{"compound": "tetragonal Hf2TiO6", "space_group": "P4_2/mnm, No. 136", "system": "neutral Hf vacancy, Hf-rich", "method": "r2SCAN meta-GGA", "unrelaxed formation energy E_f [eV]": 18.95, "Δμ_tot [μB]": 2}
{"compound": "orthorhombic Ca3Ni3Si2", "space_group": "Pnma, No. 62", "system": "neutral Ca vacancy, Ca-rich chemical potential, lattice site 4c, frac. coords. [0.14, 0.25, 0.43]", "method": "r2SCAN meta-GGA", "unrelaxed formation energy E_f [eV]": 2.33}
{"compound": "WRu7", "space_group": "P-6m2", "system": "neutral W vacancy, W-rich", "method": "r2SCAN meta-GGA", "unrelaxed formation energy E_f [eV]": 4.17}
{"compound": "double perovskite Sr2YRuO6", "system": "neutral Ru vacancy, Ru-rich", "method": "r2SCAN meta-GGA", "unrelaxed formation energy E_f [eV]": 12.67}
{"compound": "tetragonal Y5Si2Bi", "space_group": "I4/mcm, No. 140", "system": "neutral Bi vacancy, Bi-rich", "method": "r2SCAN meta-GGA", "unrelaxed formation energy E_f [eV]": 4.12}
{"compound": "triclinic ordered Ga0.5Al1.5O3", "space_group": "P-1, No. 2", "system": "neutral Ga vacancy, Ga-rich", "method": "r2SCAN meta-GGA", "unrelaxed formation energy E_f [eV]": 10.35}
{"compound": "tetragonal YVO4", "space_group": "I4_1/amd, No. 141", "system": "neutral O vacancy, O-rich", "method": "r2SCAN meta-GGA", "unrelaxed formation energy E_f [eV]": 5.97, "Δμ_tot [μB]": 0.0}
{"compound": "tetragonal Mn2HfS4", "space_group": "P4_122, No. 91", "system": "neutral Hf vacancy, Hf-rich", "method": "r2SCAN meta-GGA", "unrelaxed formation energy E_f [eV]": 8.66}
{"compound": "full-Heusler ScPd2Sn", "system": "neutral Sn vacancy, Sn-rich", "method": "r2SCAN meta-GGA", "unrelaxed formation energy E_f [eV]": 2.66}
{"compound": "scheelite-type BaMoO4", "system": "neutral Mo vacancy, Mo-rich", "method": "r2SCAN meta-GGA", "unrelaxed formation energy E_f [eV]": 18.24}
{"compound": "ScGaO3", "space_group": "C2/c", "system": "neutral Ga vacancy, Ga-rich", "method": "r2SCAN meta-GGA", "unrelaxed formation energy E_f [eV]": 10.78}